Crystal, Space group, Method, Electronic DOS in a window of about ±0.4 eV centered on the Fermi energy [states/eV per atom], Highest zone-center phonon frequency of the computed cell [cm^-1], ΔE_mix vs. F-43m MgAgSb and F-43m MgAgBi [meV/atom]
Mg4Ag4BiSb3, P-43m, DFT (PBEsol), 0.177, 199.1, 2.055